Calculated properties

When InNb3O9 in P21 is calculated with r²SCAN, the rigidity modulus is 42.6 GPa, the Young's modulus (Y) is 111 GPa, the Poisson ratio (ν) is 0.30, the volumetric mass density is 5.66 g/cc, the bulk modulus −V(∂P/∂V) is 89.3 GPa and the elastic anisotropy (universal index) is 5.9.

When trigonal SrIn6Sn2 in P-3m1, No. 164 is calculated with r²SCAN, the incompressibility is 39 GPa.